Simulation summary

Formula & Symmetry & System & observed & Theory & Result \\
\hline
MnZnTe2 & P-3m1 & (10-10) surface plane, 7.1 Å thick layer & - & LDA & total magnetic moment per atom 1.16 μB/atom \\
CaCd2As2 & P-3m1 & (11-20) surface plane, 8.7 Å thick layer & - & WC & EA 3.61 eV \\
Na3I2Br & P-6m2 & - & - & HSE & calculated E_gap 4.27 eV \\
TlAg3 & Fm-3m & - & - & MACE-MPA-0 (machine-learned potential) & average volume per atom 20.0 Å3/atom \\
MgIn2Sn & Cmmm & - & - & GGA-PBEsol & ΔEf -0.07 eV atom⁻¹ \\
Ti2AlC MAX phase & - & neutral point defect V_C, 32-atom supercell & - & GGA-PBE & mean radial displacement of the defect's first coordination shell (positive outward) 0.065 angstrom; largest host-atom relaxation distance 0.065 angstrom \\
TiGeSi & - & (010) film, about 9 Å thick (on the ordered crystal's own axes), with V for the outermost Ge & - & GGA-PBEsol & density of states within about 0.2 eV of the Fermi energy 0.779 states/eV per atom; degree of spin polarisation around EF -8.24 %; highest spin moment of any atom 0.920 Bohr magnetons \\
BaSnGe2 & Cmcm & - & - & LDA & average volume per atom 25.7 Å3/atom \\
rutile SnO2 & P42/mnm & (001) surface, 8.0 Å film & SnO2 (P42/mnm): band gap = 3.7 eV (n-type) & HSE06@PBE & calculated E_gap 2.15 eV \\
rammelsbergite (NiAs2) & Pnnm & - & - & r²SCAN & density of states within about 0.2 eV of the Fermi energy 0.354 states/eV per atom \\
Mg2Al3InS8 & R-3m & - & - & GGA-PBE & static k value 11.4 \\
BaNCSCl & P21/m & (010) surface plane, 4.6 Å thick layer & - & MACE-MPA-0 (machine-learned potential) & γ_surf 0.23 J/m² \\
hexagonal tripotassium antimonide & - & - & formation enthalpy = -45 kcal/mol (Na3Bi type, 298 K) & LDA & ΔEf -0.46 eV atom⁻¹ \\
Ti4Fe8SnC3 & Pm-3m & - & - & PET-OMat-S (machine-learned potential) & ΔEf 0.39 eV atom⁻¹ \\
ZnSiN2 & R3m & (11-20) surface, 4.6 Å film & - & GGA-PBE & ionisation energy 5.55 eV \\
ScSe & - & (001) film, about 8 Å thick, with Pb for the outermost Sc & - & GGA-PBEsol & density of states within about 0.2 eV of the Fermi energy 0.509 states/eV per atom \\